Calculated properties

Compound; Space group; System; Method; Result
Ca3W2N6; I4/mmm; (101) surface, 7.6 Å film; r2SCAN meta-GGA; surface energy 1.04 J/m²
CsClF2; C2/m; bromine-on-chlorine substitution (Br_Cl), 1 in every 8 substituted; r2SCAN meta-GGA; substitution energy -0.42 eV